Calculated properties

Hf(NH2)Cp adsorbed on Hf/N-terminated HfN(100) by optB88-vdW//rev-vdW-DF2 (remark: the same calculation in rev-vdW-DF2 missed its lab check) -> formation energy relative to Hf(s), CH4(g), NH3(g) and H2(g) 2.62 eV
beta-silicon nitride, Hg replacing Si (Hg(Si)), charge 0, spin 1, about Cs symmetry, nucleus: Si with 4 N at 1.72 to 1.73 Å, 1.73 Å from the atom with the most spin by r²SCAN on HSE06 geometries (remark: the isotropic part lacks core polarization) -> Si-29 contact hyperfine constant 13.0 MHz, axial component b of the ²⁹Si hyperfine tensor (A∥ = a + 2b) -0.18 MHz
Ge(100)-(2×1) with every dimer capped by one OH and one H, the OH groups aligned on one side of the row, C atom (in C2H4; bonded to 2 H and C, and to Ge of the surface; one of 2 alike) of reacted C2H4 (inserted into a surface Ge-Ge bond), 0.78 nm⁻² coverage by PBEsol ΔSCF on r²SCAN+rVV10 geometries (remark: not checked against measurements; other products may be lower) -> C 1s binding energy shift relative to C bonded to 2 H and C in gas-phase C2H4 -2.02 eV
alpha-quartz germanium dioxide (P3_121), Si replacing Ge neighboring Si replacing Ge (Si(Ge)–Si(Ge)), charge 0, C1 symmetry, local vibrational mode: the 9th highest of 16, in a phonon gap by r²SCAN -> fractional contribution to the mode's kinetic energy from the larger contributor of 2 oxygen atoms 1.62 Å from the defect's silicon 0.05, mode kinetic energy fraction on O at 1.63 Å from the defect Si atom (3rd highest value among 3 such neighbors) 0.04, fraction of the mode's kinetic energy on an O atom 1.62 Å from the defect's Si (smaller fraction of 2 such atoms) 0.03, polar angle θ of the displacement relative to c (other Si of the two in the defect) 35 deg
short-circuited metal-insulator-metal stack (metal: Pd(001), insulator: wurtzite Al0.67Sc0.33N(0001)), sharp-interface monodomain model, 8 cation planes, ordered supercell with zigzag minority-cation chains, Pd (fcc, Fm-3m) strained to the film's in-plane cell by PBEsol on r²SCAN+rVV10 geometries (remark: the same calculation in r2SCAN+rVV10 missed its lab check; the electrode is strained by up to 6.7%; an electrode reconstructed; includes any change in the interface's bonding) -> n-type SBH difference between polarization states (away from minus toward the electrode) 0.50 eV
dissociation of adsorbed SiHCl3 into adsorbed SiHCl2 and Cl on O-covered, Si-terminated tetragonal WSi2(112) (12.9 O nm⁻²), slab area 1.24 × 10⁻¹⁴ cm² per cell by rev-vdW-DF2 (remark: this method missed its lab check on clean surfaces' barriers; the surface itself rearranges; may include a further rebuilding of the surface; the barrier may be too low, as DFT didn't follow the whole path) -> activation energy from the adsorbed reactant 1.39 eV, reverse reaction barrier with respect to separately adsorbed products 1.88 eV, E_a,app (from the gas-phase reactant) 0.88 eV
Au at the Σ17 (410)[001] symmetric tilt grain boundary in fcc Cu, substituting on the most open Cu site, one solute atom per 0.79 nm² by r²SCAN (remark: this method missed its lab check) -> E_seg vs. substitutional solute in bulk Cu (E_seg < 0: segregation favored) -0.75 eV
aqueous Si-O scission with the H3PO4/H3O⁺ pair as the etchant (Si(OSiH3)3-OH cluster for SiO2), 3 additional explicit water molecules, 1 M preassociated etchant, associative pathway by ωB97M-V/SMD//B3LYP-D4 (remark: this method missed its lab check) -> gas-phase electronic contribution to ΔG‡ at 25 °C -46.8 kJ/mol, implicit solvation contribution to the free energy barrier at 25 °C 37.2 kJ/mol, zero-point correction to the Gibbs free energy barrier at 25 °C 10.7 kJ/mol, thermal enthalpy contribution to ΔG‡ at 25 °C -4.1 kJ/mol
Re diffusion in bulk Rh by PBEsol (remark: the same calculation in r2SCAN missed its lab check; not relaxed in its magnetic state) -> Q = E_f + E_m (E_f = 0 if no defect must form) 4.83 eV
CO2 adsorbed on Si/Ti-terminated Ti5Si3(0001) by detailed balance with unit sticking on RPBE//rev-vdW-DF2 (remark: the same calculation in rev-vdW-DF2 missed its lab check on binding energies; the program warned about an electronic state) -> common logarithm of the desorption rate coefficient k_des in s⁻¹ at 200 °C 1.1, common logarithm of the desorption rate coefficient k_des in s⁻¹ at 300 °C 3.7, common logarithm of the desorption rate coefficient k_des in s⁻¹ at 400 °C 5.6
α-cristobalite SiO2(101) surface with 4.9 single silanol groups per nm², band of the bend of CH bonded to two C and Ir (mixed with the skeletal bend at CH bonded to two C and Ir; rock of CH2 bonded to two C; the 5th highest in wavenumber of 5 such; one mode per cell) at the reacting site after the step O-H* + Ir(MeCp)(chd) → O-Ir(chd)* + MeCpH (chd = 1,3-cyclohexadiene), computational cell 1.6 nm² in area by rev-vdW-DF2 (remark: such values missed their lab check in r2SCAN+rVV10; the product may have lower forms) -> harmonic normal-mode frequency 825 cm^-1
fragmentation of surface-bound SiH3N(C(CH3)(NCH(CH3)2))(CH(CH3)2) into the adsorbates N,N'-diisopropylacetamidinate and SiH3 on the nickel/silicon-terminated (111) face of NiSi, iPr-amd: N,N'-diisopropylacetamidinate by rev-vdW-DF2 (remark: this method missed its lab check; a lower, chelated state may have been missed) -> activation energy from the adsorbed reactant 0.75 eV
pristine Mo(110), band of the C-H stretch of CH bonded to two C and Mo (the lower in wavenumber of 2 such; one mode per cell) at the reacting site after the step aniline → NHPh* + H* (aniline dissociates at a bond to H), computational cell 1.1 nm² in area by PBEsol (remark: the product may have lower forms) -> ⟨d⟩ of the stretching bonds 1.109 Å
Ti-doped rutile GeO2 (P42/mnm) with 4.17% of the Ge sites substituted (1.5×10²¹ cm⁻³), periodic charge-neutral doping, pristine r2SCAN lattice constants, SOC not included by TASK on r²SCAN geometries (remark: not checked against measurements) -> M_rms·V_cell for dopant scattering of electrons (q = 0.73 Å⁻¹, states 1.54 eV from E_c) 46 eV Å³
hydroxylated MgO(111), bridging OH density 13.1/nm², band of the Hf-O stretch of O bonded to Hf and three Mg (mixed with the Mg-O stretch of O bonded to Hf and three Mg; skeletal bend at Mg bonded to six O; one mode per cell) at the reacting site after the step O-H* + HfCl4 → O-HfCl3* + HCl, computational cell 0.9 nm² in area by PBEsol (remark: the product may have lower forms) -> ⟨d⟩ of the stretching bonds 1.929 Å
reaction Zr(CH3O)(MeCp)(CH3)* → Zr(MeCp)(CH3)* + CH3O* on Al-terminated D023-ZrAl3(110) by RPBE//rev-vdW-DF2 (remark: this method puts whole depositions too far uphill) -> reaction energy relative to isolated adsorbed species, without coadsorbate interactions -0.42 eV
ordered Ga0.25Al0.75P (P-43m), S replacing P (S(P)), alloy with ordered site occupancies, growth conditions best suited to forming the defect, μ_S − μ_S(elemental) = -1.78 eV, μ_P − μ_P(elemental) = -1.05 eV by r²SCAN with HSE06 band edges (remark: not checked against measurements) -> formation energy (charge +1, Fermi level at VBM) -1.02 eV, E_form (E_F at midgap) 0.14 eV
CuAu-I ordered In0.5Ga0.5As (P-4m2), Be replacing Ga neighboring a vacant As site (Be(Ga)–Vac(As)), In and Ga in alternate (001) planes (the real alloy is mostly random), charge +2, Cs symmetry, local vibrational mode: the 2nd highest of 3 by r²SCAN -> mode frequency (harmonic) 526 cm^-1, harmonic frequency calculated in the 64-atom host supercell with one k-point 521 cm^-1
freestanding (100)-oriented Hf0.5Zr0.5O2 thin film 6 cation layers thick, cut from the ferroelectric orthorhombic Pca2_1 phase, polar axis along c, alternating Hf and Zr planes, 1 NH3 adsorbed per 26 Å² surface cell on each side by HSE06 on r²SCAN+rVV10 geometries (remark: not checked against measurements; the bare film is only metastable) -> ΔE per adsorbed NH3 with respect to the clean film (negative when adsorption is favored) -0.964 eV
amorphous In-Ga-Zn-O (In:Ga:Zn = 1:1:4), O atom (bonded to 1 Ga and 2 Zn; 2.70 Å from the defect) at interstitial H (charge -1; as H on metal; nearest metals Zn at 1.6 Å, Zn at 1.7 Å, In at 2.9 Å, In at 2.9 Å and Zn at 3.0 Å) by r²SCAN (remark: not checked against measurements; a learned potential made the glass; usually not the lowest form at this charge; without the cell's charged background, about 0.2 eV higher per unit of positive charge; with the core hole its sign may differ) -> O 1s XPS binding energy shift (initial-state approximation) referenced to the mean of all O sites in the defect-free film -0.09 eV, change in the atom's initial-state O 1s binding energy on introducing the defect -0.08 eV
SiO2 film on Si3N4, Si atom (bonded to 3 N at 1.79 to 2.07 Å; 3.5 Å from the defect's centre; 6.2 Å into the amorphous Si3N4 from the other interface) at an N vacancy (charge -3; 4.6 Å into the amorphous Si3N4 from the interface) in a stack by PBEsol ΔSCF on HSE06 geometries (remark: atoms' shifts narrowly missed their lab check; one small model of the interface; atoms move off their sites; the frozen core made Si's shifts 12% too large in test molecules; not converged with the cell's size) -> XPS binding-energy shift of Si 2p from the same atom's defect-free value -3.00 eV, Si 2p core-level shift in the initial-state approximation, with respect to the same atom in the absence of the defect -2.78 eV
Ge-N scission by OH⁻ at an oxidized Ge nitride surface (aqueous, cluster model GeF3-NH2), 3 additional explicit H₂O, etchant at 1 mol L⁻¹, associative reaction path by LC-ωPBE-D3(BJ)/SMD//B3LYP-D4 (remark: this method missed its lab check) -> Gibbs energy change ΔG for forming the prereaction complex from the separated reactants at 25 °C 42.3 kJ/mol, ΔG_TS1 referenced to the separate reactants (Ge–O bond making and H transfer, T = 25 °C) 42.4 kJ/mol, relative free energy ΔG of the adduct IM1 at 25 °C (separated reactants taken as zero) -89.9 kJ/mol, free energy of intermediate 2 (an adduct) with respect to the isolated reactants at 25 °C -59.5 kJ/mol, G_rel of the 3rd TS (2 H transfers, T = 25 °C, separated reactants as reference) -60.6 kJ/mol, relative free energy ΔG of the adduct INT3 at 25 °C with the separated reactants as reference -130.7 kJ/mol
hydroxylated wurtzite ZnO(0001), with 5.6 bridging OH per nm², ordered monolayer of the aminosilane C22H49NSi (O-H* + R-SiMe2(NMe2) → O-SiMe2R* + HNMe2, R = octadecyl) by BEEF-vdW on rev-vdW-DF2 geometries (remark: this kind of calculation missed its lab check; the polar slab has an unscreened field) -> packing density with the lower energy per molecule (2.22 vs. 2.77) 2.22 molecules/nm²
H3O⁺-promoted hydrolysis in water of the Hf-O bond in HfF3-OSi(OH)3, a cluster model of hafnium silicate, hydrolysis reaction, 3 additional explicit waters, etchant concentration 1 mol/L by r²SCAN-D4/SMD//B3LYP-D4 (remark: this method missed its lab check; the change with temperature is unreliable; B3LYP-D4 and ωB97M-V disagree, so the saddle may be misplaced; the metal has fewer neighbors than in many solids, so may react far more easily than its film; the metal may hold too few waters; ωB97M-V's barriers on metals are below measured ones; forms with a further bridge, which can be much lower, were left out) -> per-bond log10 TST rate (rate in s⁻¹) for 1 M etchant at T = 80 °C 10.1, per-bond log10 TST rate (rate in s⁻¹) for 1 M etchant at T = 160 °C 10.6